single gas-phase pair of neutral Cl and Ag atoms, lowest state found, φ defined by V(r) = (Z_1Z_2e²/4πε_0r)φ(r) | scalar-relativistic r²SCAN (remark: not checked against measurements) | screening function Φ(R = 0.25 Å) 0.184 | screening function Φ(R = 0.3 Å) 0.147 | screening function Φ(R = 0.35 Å) 0.119 | screening function Φ(R = 0.4 Å) 0.0946 | screening function Φ(R = 0.45 Å) 0.0765 | screening function Φ(R = 0.5 Å) 0.0628
GaF3 in the amorphous phase, reaction Ga(hfac)2* + F* → Ga vacancy + GaF(hfac)2(g) at a top Ga atom (originally bonded to 5 F), 1.39 nm² slab cell | rev-vdW-DF2//r²SCAN+rVV10 (remark: not checked against measurements; crowded by its periodic images; one site of one small amorphous model) | E_des of the etch product 1.95 eV
bimolecular gas-phase exchange SiH2I2 + Zn(C2H5)2 → SiHI2CH2CH3 + ZnH(C2H5) | PBE0-D3(BJ)//ωB97X-D3(BJ) (remark: not checked against measurements) | enthalpy of the singlet transition state relative to the separated reactants at 298 K 97.4 kJ/mol
adsorbed CH2CCHCCH2 on Al-terminated θ-CuAl2(001) | optB88-vdW//rev-vdW-DF2 (remark: the same calculation in rev-vdW-DF2 missed its lab check) | formation energy w.r.t. CH4(g) + H2(g) 4.96 eV
Co(0001) (clean surface), C atom (bonded to 2 F and C, and to Co of the surface; one of 2 alike) of intact adsorbed hexafluorobutadiene, coverage = 1.19/nm2 | RPBE ΔSCF on r²SCAN+rVV10 geometries (remark: not checked against measurements) | C 1s core-electron binding energy shift (ΔCEBE) from C attached to 2 F and another C in an isolated C4F6 molecule, with the adsorbate-free slab's work function added -3.28 eV
Si(110) with a monolayer of H (one on each outermost Si atom), etch step (*Si)(*SiH)2SiH + HBr(g) → (*SiH)2SiHBr + *SiH (HBr breaking the Si-Si back bond), A_cell = 1.25 nm² | rev-vdW-DF2//r²SCAN+rVV10 (remark: r2SCAN+rVV10 missed its lab check on barriers) | Ea (from the adsorbed state) 1.96 eV | transition-state energy minus the sum of the isolated reactant energies 1.79 eV | Ea (reverse) 2.23 eV | overall energy barrier (largest rise from any state to a later one) 1.96 eV
single gas-phase pair of neutral Kr and Cs atoms, lowest state found, φ defined by V(r) = (Z_1Z_2e²/4πε_0r)φ(r) | scalar-relativistic r²SCAN (remark: not checked against measurements) | screening function Φ(R = 2.2 Å) 0.000475 | screening function Φ(R = 2.4 Å) 0.000279 | screening function Φ(R = 2.6 Å) 0.000160 | screening function Φ(R = 2.8 Å) 8.99e-05 | screening function Φ(R = 3 Å) 4.94e-05 | screening function Φ(R = 3.25 Å) 2.3e-05
β-Ga2O3 [C2/m], P on Ga's site, tetrahedral Ga site, charge +2, no free-carrier scattering, 1e20 defects/cm³ | HSE06 (partly with r²SCAN force constants) + T-matrix and Boltzmann transport (remark: the same calculation in r2SCAN missed its lab check on dopants that give free carriers; the defect's scattering is probably a little low) | average inverse relaxation time for phonon-defect scattering at 1.5 THz 4.2 ns⁻¹ | average inverse relaxation time for phonon-defect scattering at 2 THz 19 ns⁻¹ | average inverse relaxation time for phonon-defect scattering at 3 THz 83 ns⁻¹ | average inverse relaxation time for phonon-defect scattering at 4 THz 99 ns⁻¹ | average inverse relaxation time for phonon-defect scattering at 6 THz 98 ns⁻¹
bare Cu(111) slab, reaction C6H9* + H2O → hexyne + OH* at a full inhibitor layer of 3-hexyne (bound by hexyne → C6H9* + ½ H2; 2.7 per nm²), in-plane cell area 1.48 nm² | rev-vdW-DF2//r²SCAN+rVV10 (remark: r2SCAN+rVV10 missed its lab check on layers' densities and losses) | energy change of reaction from isolated reactants to adsorbed products -0.77 eV | energy of the separated products relative to the separated reactants 0.56 eV | energy required to desorb the gaseous product 1.33 eV
amorphous SiO2 with 4.1 OH/nm², reaction O-H* + AlMe3 → O-AlMe2* + CH4 (AlMe3 = trimethylaluminium) at a full inhibitor layer of (dimethylamino)trimethylsilane (bound by SiMe3(NMe2) + H* → SiC3H9* + C2H7N; 2.8 per nm²), in-plane cell area 1.45 nm² | HSE06-D3(BJ)//r²SCAN+rVV10 (remark: not checked against measurements; one patch of a glass that a learned potential made; the slab has a lower form) | transition-state level, with the zero of energy at the separated reactants 0.59 eV | activation barrier relative to the adsorbed state 1.20 eV | transition-state destabilization by the inhibitor (positive if raised), inhibited minus uninhibited surface at their respective best sites 1.47 eV | energy change of reaction from isolated reactants to adsorbed products -1.51 eV | energy of the separated products relative to the separated reactants -1.63 eV
2H-AlN, bismuth atom occupying an aluminum lattice site, defects of charge +2 at 1×10²⁰ cm⁻³, 300 K, single-mode relaxation time approximation, no scattering by free electrons or holes | PBEsol (partly with r²SCAN force constants) + T-matrix and Boltzmann transport (remark: the same calculation in r2SCAN missed its lab check on dopants that give free carriers; the defect's scattering is probably a little low; from a small supercell, whose images affect the defect strongly) | frequency below which phonons carry 50% of the heat 6.7 THz | phonon MFP Λ at κ_cum/κL = 50% 48 nm
RuAl [Pm-3m], Ge on Al's site | optB86b-vdW on r²SCAN geometries (remark: not checked against measurements) | solution energy of Ge relative to bulk Ge and bulk Al 0.45 eV
Ni4 cluster adsorbed on the bare (100) surface of distorted cubic TaN, lowest total energy among the structures sampled, no cluster-surface reaction | RPBE (remark: the same calculation in r2SCAN+rVV10 missed its lab check; a much lower form may have been missed; a soft, vacancy-free slab, unlike the real crystal; the flat form isn't level) | island binding energy per atom with respect to well-separated adatoms (> 0 if bound) 0.52 eV | single-atom removal energy, referenced to an isolated adatom on the surface 0.79 eV | E/atom above the bulk metal 0.88 eV | energy released per atom on forming the adsorbed cluster from free gas-phase atoms (positive if exothermic) 3.26 eV | binding energy relative to separate adsorbed clusters of 2 and 2 atoms (positive if bound) 0.84 eV
*RuO4 → *RuO3 + *O on Ru(0001) predosed with silicon to 11.8 atoms nm⁻², slab cell with a surface area of 1.02 nm² | RPBE//rev-vdW-DF2 (remark: it may split as it lands; the layer has a lower arrangement that the search missed; the barrier may be too high, as the path starts above the reactants' lowest state; the saddle has no imaginary mode on a rigid slab; the surface itself rearranges; the layer rearranges into a lower form than its reference) | forward barrier Ea,fwd, referenced to the adsorbed reactant 0.24 eV
gaseous Al(OAc)⁺, doublet, cation of: (acetato)aluminium | ωB97X-D3(BJ) | Hirshfeld partial charge on aluminum 0.92 e | Hirshfeld charge on the acetato ligand 0.08 e | Hirshfeld spin on Al 0.86 | Hirshfeld spin population on the acetato ligand 0.14
AlF⁺ + O + 2e⁻ channel in electron ionization of gaseous AlOF | r²SCAN-D4//ωB97X-D3(BJ) (remark: not checked against measurements) | thermochemical threshold at 0 K 13.75 eV